Within PBEsol+D3, a sheet of BiSbSeTe2 (space group R-3m) (2 layers) is found to have an electron affinity of 4.7 eV.

Within HSE06, a (100) slab of orthorhombic ordered In0.5Ga0.5Sb (space group Pmn21, #31) (11.1 Å thin film) is found to have an electron affinity of 3.8 eV.

Within PBEsol, Tc substituting for Mn in a sheet of Mn2NiO8 (1 in 6) (remark: doubtful) is found to have an electron affinity of 7.2 eV.

A (100) slab of monoclinic Pb3Sn2Se2Te3 (space group C2/m, #12) (19.1 Å thin film) was studied in SCAN+rVV10, where its electron affinity equals 4.1 eV.

The (100) surface of Ag3AsS4 (space group Pmn21) (11.6 Å film) was studied in r2SCAN+D3(BJ)-ATM, where its electron affinity equals 4.5 eV.

A (100) slab of orthorhombic AgBiSF2 (space group Cmcm, #63) (7.6 Å thin film) was studied in HSE06, where its electron affinity equals 3.0 eV.

Within r2SCAN, a (010) slab of monoclinic LaAuS2 (space group C2/m, #12) (4.6 Å thin film) is found to have an electron affinity of 3.1 eV.

A (101) slab of tetragonal GdNbO4 (gadolinium orthoniobate) (space group I41/a, #88) (4.7 Å thin film) was studied in PBEsol, where its electron affinity equals 2.4 eV.

Within HISS, a sheet of Mg2Ga2S5 (space group P-3m1) (2 layers) is found to have an electron affinity of 3.5 eV.

A (010) slab of monoclinic ordered Ga0.6Al0.4P0.2As0.8 (space group Cm, #8) (8.0 Å thin film) was studied in TM, where its electron affinity equals 4.1 eV.

Within HLE16, a (10-10) slab of trigonal Sr2CaO3 (space group P-3m1, #164) (9.2 Å thin film) is found to have an electron affinity of 2.1 eV.

A (11-20) slab of rhombohedral CdAlAsSe (space group R3m, #160) (6.2 Å thin film) was studied in r2SCAN, where its electron affinity equals 4.2 eV.

A (010) slab of monoclinic ordered In0.5Ga0.5P0.75As0.25 (space group Cm, #8) (8.1 Å thin film) was studied in r2SCAN, where its electron affinity equals 3.7 eV.

A (010) slab of σ-dinickel diphosphate (4.9 Å thin film) was studied in r2SCAN (remark: not the ground state), where its electron affinity equals 5.2 eV.

A sheet of Hf3S4Se2 was studied in HISS (remark: doubtful), where its electron affinity equals 4.8 eV.

The (010) surface of BaMgSi (space group Pnma) (9.5 Å film) was studied in rMS-RPBEl, where its electron affinity equals 2.3 eV.

Within HSE06, the Se_S defect in a sheet of YSI (1 of 12 replaced) is found to have an electron affinity of 3.5 eV.

A (110) slab of tetragonal Rb2HgO2 (space group I4/mmm, #139) (8.7 Å thin film) was studied in r2SCAN+D4, where its electron affinity equals 1.4 eV.

A (010) film of BaMgF4 (barium magnesium tetrafluoride) (t ≈ 7 Å, outermost F atoms replaced with Cl) was studied in PBEsol, where its electron affinity equals 3.1 eV.

Within HSE06, a (11-20) slab of hexagonal Ca2NCl (calcium nitride chloride) (space group P63/mmc, #194) (9.0 Å thin film) is found to have an electron affinity of 1.6 eV.

A (010) slab of orthorhombic Al2GaP2As (space group Imm2, #44) (3.9 Å thin film) was studied in HSE06@PBE, where its electron affinity equals 3.3 eV.

Within r2SCAN, a (010) slab of orthorhombic In2AlSb3 (space group Imm2, #44) (13.6 Å thin film) is found to have an electron affinity of 3.8 eV.

A (010) slab of monoclinic CdSnAsSb (space group Cc, #9) (17.9 Å thin film) was studied in PBEsol, where its electron affinity equals 4.4 eV.

The N_O defect in a sheet of Sr2ZnO2I2 (1 of 8 replaced) was studied in r2SCAN, where its electron affinity equals 5.0 eV.

A (11-20) slab of rhombohedral CuInO3 (space group R3m, #160) (8.5 Å thin film) was studied in r2SCAN+D4 (remark: doubtful: the cells may differ in a second way, such as a distortion that only some of them made, so their differences needn't come from the stated change), where its electron affinity equals 5.7 eV.

Within HSE06, a (110) slab of tetragonal CdSe (cadmium(II) selenide) (space group P42/mnm, #136) (7.9 Å thin film) is found to have an electron affinity of 4.1 eV. Measurements on CdSe (wurtzite, P63mc) find an electron affinity of 4.95 eV (300 K).

The (100) surface of Ge (space group P43212) (5.9 Å film, hydrogen-capped) was studied in HSE06, where its electron affinity equals 3.5 eV.

Within r2SCAN+D3(BJ), a (11-20) slab of rhombohedral HgZn2S2Se (space group R3m, #160) (3.9 Å thin film) is found to have an electron affinity of 3.6 eV.

A sheet of monoclinic Ge2ZrF8 (space group C2/m, #12) (2L) was studied in rVV10, where its electron affinity equals 2.7 eV.

Within HSE06+D3, a sheet of monoclinic InClBr2 (space group C2, #5) (1L) is found to have an electron affinity of 3.8 eV.

A (110) slab of cubic LiPF6 (lithium hexafluorophosphate) (space group Fm-3m, #225) (12.9 Å thin film) was studied in PBEsol, where its electron affinity equals 2.2 eV.

A (001) slab of cubic Ca2NH (dicalcium nitride hydride) (space group Fd-3m, #227) (12.5 Å thin film) was studied in LDA, where its electron affinity equals 1.9 eV.